We ran r2SCAN+U on monoclinic BaCo(SeO3)2 in C2/c and found that its nearest neighbours (Se–O) is 1.67 Å, its nearest neighbours (Co–O) is 1.98 Å and its nearest neighbours (Ba–O) is 2.73 Å. We ran r2SCAN meta-GGA on trigonal AgZnIn in P3m1 and found that its field gradient Vzz (In) is -6.70 ×10²¹ V/m², its field gradient's asymmetry (In) is 0.00, its quadrupole coupling size (In) is 125 MHz and its highest NQR line (In) is 20.8 MHz.